DFT results

According to scalar-relativistic r2SCAN, a neutral P atom interacting with a neutral V atom in vacuum (sign convention: + for a positive V end, state: lowest found) has an electric dipole moment μ(r = 1 Å) of 2.26 D, an electric dipole moment μ(r = 1.1 Å) of 2.01 D, an electric dipole moment μ(r = 1.2 Å) of -0.73 D, an electric dipole moment μ(r = 1.3 Å) of 0.38 D, an electric dipole moment μ(r = 1.4 Å) of 1.18 D and an electric dipole moment μ(r = 1.5 Å) of 1.89 D.

According to unimolecular rate theory on PBE0-D3(BJ), gaseous MoO2Br (at 10 Pa with 100 Pa N₂ as the bath gas) (remark: the same calculation in ωB97M-V missed its lab check on main-group rates) has a decadic logarithm of the maximum total rate coefficient for single-step unimolecular decomposition in s⁻¹ at 100 °C of -39.4, a decadic logarithm of the maximum total rate coefficient for single-step unimolecular decomposition in s⁻¹ at 200 °C of -28.5, a decadic logarithm of the maximum total rate coefficient for single-step unimolecular decomposition in s⁻¹ at 300 °C of -21.4 and a decadic logarithm of the maximum total rate coefficient for single-step unimolecular decomposition in s⁻¹ at 400 °C of -16.5.